DFT results

When K1 Na2 Sb1 (space group Fm-3m) is calculated with r2SCAN+rVV10, the net magnetization is 0.0 μB per atom. When PdO2 (space group P42/mnm) is calculated with DFT-r2SCAN (remark: the magnetic order is undecided), the net magnetization is 0.0 μB per atom. When Br6 Cs4 Mg1 (space group R-3c) is calculated with r2SCAN+rVV10, the net magnetization is 0.0 μB per atom. We ran DFT-r2SCAN on Ta1 Tc2 Ti1 (space group Fm-3m) and found that its net magnetization is 0.0 μB per atom. We ran DFT-r2SCAN on Pb4Hf3TeO13 (space group R3m) and found that its net magnetization is 0.0 μB per atom. When wurtzite-stannite Cu2CdSiSe4 is calculated with DFT-r2SCAN, the net magnetization is 0.0 μB per atom. We ran DFT-r2SCAN on Ge1 Mn1 Tm1 (space group P-62m) (remark: 4f moments left out) and found that its net magnetization is 0.0 μB per atom. When Nb5S2 (space group I4/mmm) is calculated with r2SCAN+D4, the net magnetization is 0.0 μB per atom. When HfCu5Al7 (space group Imm2) is calculated with DFT-r2SCAN, the net magnetization is 0.0 μB per atom. When Zn16Ti16O47S (space group P1) is calculated with r2SCANh, the net magnetization is 0.0 μB per atom. We ran DFT-r2SCAN on Mg1 O3 Pb2 (space group Pnma) and found that its net magnetization is 0.0 μB per atom. We ran rev-vdW-DF2 on CdI2-type HfS2 and found that its net magnetization is 0.0 μB per atom. We ran DFT-r2SCAN on Cu2 K1 Nb1 S4 (space group Ama2) and found that its net magnetization is 0.0 μB per atom. When Y6GeS4 (space group Cmcm) is calculated with r2SCAN+rVV10, the net magnetization is 0.0 μB per atom. We ran optB86b-vdW on Ga8 P8 Po1 Se31 (space group P1) and found that its net magnetization is 0.0 μB per atom. When N2 Y3 (space group R-3m) is calculated with optB86b-vdW, the net magnetization is 0.0 μB per atom.